Task: estimate the r2SCAN on r2SCAN+rVV10 geometries result for intact adsorbed tricarbonyl(2,3-dimethylbutadiene)ruthenium on hydroxylated alpha-phase Al2O3 (0001) with 15.3 × 10¹⁴ bridging OH groups per cm² (θ = 0.73 nm⁻²).
Answer: shift of the vacuum level by the adsorbate (relative to the adsorbate-free surface) 0.89 eV

Task: estimate the r2SCAN on r2SCAN+rVV10 geometries result for reacted SiMe3Cl (split into C3H9Si (on O) and Cl (with no bond to the surface)) on a-Ta2O5 with OH coverage of 4.7 nm⁻² (θ = 0.79 nm⁻²) (remark: one small patch, and a learned potential made the glass; the surface is metastable, as it has a lower form; other products may be lower).
Answer: shift of the vacuum level by the adsorbate (relative to the adsorbate-free surface) 1.01 eV

Task: estimate the r2SCAN on r2SCAN+rVV10 geometries result for intact adsorbed iPrOH on aminated monoclinic HfO2(001), with 3.8 bridging NH2 and 3.8 bridging OH per nm² (coverage 0.95 per nm²) (remark: the surface is metastable, as it has a lower form).
Answer: shift of the vacuum level by the adsorbate (relative to the adsorbate-free surface) -0.59 eV

Q: What does r2SCAN on r2SCAN+rVV10 geometries give for reacted MgCp2 (split into C5H5Mg (on N and Si) and C5H5 (on Si)) on bare (0001)-oriented β-Si3N4 surface (θ = 0.67 nm⁻²) (remark: the surface is metastable, as it has a lower form; other products may be lower)?
A: The shift of the vacuum level by the adsorbate (relative to the adsorbate-free surface) is -0.67 eV.

Q: What does r2SCAN on r2SCAN+rVV10 geometries give for intact adsorbed (3-aminopropyl)triethoxysilane on dried amorphous SiO2, with strained, exposed Si and 1.4 free OH per nm² (coverage 0.69 per nm²) (remark: one small patch, and a learned potential made the glass; the surface is metastable, as it has a lower form)?
A: The shift of the vacuum level by the adsorbate (relative to the adsorbate-free surface) is -1.26 eV.

Q: What does r2SCAN on r2SCAN+rVV10 geometries give for reacted N2O (split into N2 (with no bond to the surface) and O (on Si)) on Cl-terminated Si0.5Ge0.5(100)-(2×1) (one Cl per dimer atom) (θ = 0.82 nm⁻²) (remark: one random arrangement of the alloy; other products may be lower)?
A: The shift of the vacuum level by the adsorbate (relative to the adsorbate-free surface) is -0.01 eV.

Task: estimate the r2SCAN on r2SCAN+rVV10 geometries result for the adsorbed product of the step MeOH → OMe* + H* (MeOH dissociates at a bond to H) on bare Ge(100), with buckled dimers (p(2×2)) (coverage 0.78 per nm²) (remark: the product may have lower forms).
Answer: shift of the vacuum level by the adsorbate (relative to the adsorbate-free surface) 0.07 eV

Task: estimate the r2SCAN on r2SCAN+rVV10 geometries result for reacted trisilylamine (split into H8NSi3 (on Cu and O) and H (on Cu)) on clean Cu2O(111) (θ = 0.81 nm⁻²) (remark: another termination may be more stable; the surface is metastable, as it has a lower form; other products may be lower).
Answer: shift of the vacuum level by the adsorbate (relative to the adsorbate-free surface) -0.58 eV